Computed values

Calculations on Au2InAlS2Se2 (P1) with HSE06 yield a calculated direct gap E_g,dir of 2.778 eV. Calculations on Sb8Te11S (Pm) with r²SCAN+D3(BJ) yield a m_e* of 0.24 m0.